DFT results

tetragonal Co₄Pt₃Pd₂Ni intermetallic in No. 123, (110)-oriented surface, 5.6 Å thick film; DFT-HSE06 (remark: doubtful: it includes the strain energy of another functional's geometry); surface energy: 1.6 J/m2
tetragonal indium gallium aluminum antimonide (In₂GaAl₃Sb₆) in No. 115, neutral interstitial F atom (Fᵢ), 24-atom supercell, elemental reference states; WC (remark: doubtful: it includes the strain energy of another functional's geometry); formation energy: -3.0 eV
monoclinic Ge₃In₂N₈Zn₃ in No. 6, neutral N monovacancy (V_{N}) (site 2 of 8), 32-atom simulation cell; DFT-r2SCAN; mean outward shift of the defect site's first shell of neighbours: 0.030 Å; largest shift of a host atom: 0.245 Å
tetragonal PtNi₂Ga intermetallic in No. 119, (100)-oriented surface, 5.6 Å thick film; DFT (LDA); density of states within about 0.2 eV of the Fermi level: 1.309 states/eV per atom